First-principles data

| compound | symmetry | case | theory | remark | result |
|---|---|---|---|---|---|
| molybdenum phosphide | P-6m2, hexagonal | freestanding nanowire (growth direction [2-1-10], diameter 1.21 nm), wire stoichiometry Mo13P13, 26 atoms in the 1D unit cell | PBEsol on rescaled r²SCAN geometries | functionals differ widely on its moments; another spin state competes | max. site magnetic moment 0.12 Bohr magnetons; minimum local magnetic moment (negative if antiparallel to the largest) -0.08 Bohr magnetons; net magnetic moment per 26-atom cell (sum of atomic moments) 0.36 Bohr magnetons |
| intermetallic ScAl | Pm-3m, cubic | freestanding nanowire (growth direction [100], diameter 1.32 nm), wire stoichiometry Al12Sc12, 24 atoms in the 1D unit cell | r²SCAN | magnetic here, unlike the bulk, perhaps spuriously | max. site magnetic moment 0.19 Bohr magnetons; minimum local magnetic moment (negative if antiparallel to the largest) -0.13 Bohr magnetons; net magnetic moment per 24-atom cell (sum of atomic moments) 0.24 Bohr magnetons |
| tantalum | Im-3m, cubic | free-standing (111) slab, 2.96 nm thick,, 31-layer slab | PBEsol on rescaled r²SCAN geometries | functionals differ widely on its moments | max. site magnetic moment 0.00 Bohr magnetons |
| rhodium silicide | Pnma, orthorhombic | freestanding nanowire (growth direction [100], diameter 0.61 nm), wire stoichiometry Rh6Si6, 12 atoms in the 1D unit cell | RPBE on rescaled r²SCAN geometries | functionals differ widely on its moments | max. site magnetic moment 0.00 Bohr magnetons |
| nickel | Fm-3m, cubic | free-standing (111) slab, 2.2 nm thick,, 11-layer slab | GGA-PBEsol | - | max. site magnetic moment 0.66 Bohr magnetons; minimum local magnetic moment (negative if antiparallel to the largest) 0.61 Bohr magnetons; net magnetic moment per 11-atom cell (sum of atomic moments) 6.96 Bohr magnetons |
| cobalt | P6_3/mmc, hexagonal | free-standing (0001) slab, 3.96 nm thick,, 20-layer slab | GGA-PBEsol | - | max. site magnetic moment 1.69 Bohr magnetons; minimum local magnetic moment (negative if antiparallel to the largest) 1.56 Bohr magnetons; net magnetic moment per 20-atom cell (sum of atomic moments) 31.58 Bohr magnetons |
| zirconium nitride | Fm-3m, cubic | free-standing (100) slab, 0.23 nm thick,, thickness of 1 atomic plane | PBEsol on rescaled r²SCAN geometries | functionals differ widely on its moments | max. site magnetic moment 0.00 Bohr magnetons |
| SiC | P63mc | cleavage on the (0001) plane, 6H polytype, cut between atomic planes 1.89 Å apart, with Si outermost on one side and C on the other | r²SCAN | - | largest site magnetic moment with the two halves pulled rigidly apart by 1.4 Å 0.29 Bohr magnetons; largest site magnetic moment with the two halves pulled rigidly apart by 1.9 Å 0.40 Bohr magnetons; largest site magnetic moment with the two halves pulled rigidly apart by 2.6 Å 0.44 Bohr magnetons; largest site magnetic moment with the two halves pulled rigidly apart by 3.6 Å 0.45 Bohr magnetons |
| hafnium disilicide | Cmcm, orthorhombic | freestanding nanowire (growth direction [001], diameter 0.82 nm), wire stoichiometry Hf4Si8, 12 atoms in the 1D unit cell | RPBE on rescaled r²SCAN geometries | functionals differ widely on its moments; another spin state competes | max. site magnetic moment 0.31 Bohr magnetons; minimum local magnetic moment (negative if antiparallel to the largest) -0.01 Bohr magnetons; net magnetic moment per 12-atom cell (sum of atomic moments) 0.32 Bohr magnetons |